Computed values

compound; case; theory; remark; bond dissociation energy at 0 K [eV]
gas-phase dissociation Ni(CO)3(py) → Ni(CO)2(py) + CO; py: pyridine; ωB97M-V//ωB97X-D3(BJ); not checked against measurements; 0.92
gas-phase dissociation PMe2 → PMe + CH3; -; B2GP-PLYP-D3(BJ)//ωB97X-D3(BJ); not checked against measurements; 2.81
gas-phase dissociation BMeF2 → BMeF + F; -; CCSD(T)//ωB97X-D3(BJ); not checked against measurements; 7.41
CH3 + F channel of gas-phase CH3F dissociation; -; PBE0-D3(BJ)//ωB97X-D3(BJ); not checked against measurements; 4.61
GeCl(OH2) + Cl channel of gas-phase GeCl2(OH2) dissociation; -; PBE0-D3(BJ)//ωB97X-D3(BJ); not checked against measurements; 4.17
gas-phase dissociation ZrF4(NHMe2) → ZrF3(NHMe2) + F; -; B2GP-PLYP-D3(BJ)//ωB97X-D3(BJ); not checked against measurements; 6.78
gas-phase dissociation ZrCl3(NEtMe) → ZrCl2(NEtMe) + Cl; -; B2GP-PLYP-D3(BJ)//ωB97X-D3(BJ); not checked against measurements; 5.10
TaCl2Br + Cl channel of gas-phase TaCl3Br dissociation; -; B2GP-PLYP-D3(BJ)//ωB97X-D3(BJ); "not checked against measurements; a ground state's spin is unsure"; 4.53
gas-phase dissociation AlH3(thf) → AlH2(thf) + H; thf: tetrahydrofuran; CCSD(T)//ωB97X-D3(BJ); not checked against measurements; 3.72
the gas-phase dissociation SbBr2(NH2) → SbBr(NH2) + Br; -; ωB97M-V//ωB97X-D3(BJ); not checked against measurements; 2.79
SiF3(O2CH) → SiF3 + O2CH (gas phase); -; B2GP-PLYP-D3(BJ)//ωB97X-D3(BJ); not checked against measurements; 5.53
gas-phase dissociation AlMe(Me-amd) → Al(Me-amd) + CH3; Me-amd: N,N'-dimethylacetamidinato; CCSD(T)//ωB97X-D3(BJ); not checked against measurements; 2.00
CHF2CF + H channel of gas-phase CHF2CHF dissociation; parent molecule: 1,2,2-trifluoroethyl radical; r²SCAN-D4//ωB97X-D3(BJ); not checked against measurements; 4.36
OsH3 + H channel of gas-phase OsH4 dissociation; -; PBE0-D3(BJ)//ωB97X-D3(BJ); not checked against measurements; 2.89
the gas-phase dissociation Hf(MeCp)2Me → Hf(MeCp)Me + MeCp; -; ωB97M-V//ωB97X-D3(BJ); "not checked against measurements; spin-contaminated"; 4.68
B(SiCl3)Cl + Cl channel of gas-phase B(SiCl3)Cl2 dissociation; -; CCSD(T)//ωB97X-D3(BJ); not checked against measurements; 5.04